* InAs, Te_{As} defect, 1/16 substitution: PBE+D3(BJ) (remark: doubtful: it includes the strain energy of another functional's geometry) substitution energy 0.4 eV
* Mo3CrN4 [P-3m1, No. 164], In_{Cr} defect, 1/4 substitution: BLYP (remark: doubtful: it includes the strain energy of another functional's geometry) substitution energy 3.8 eV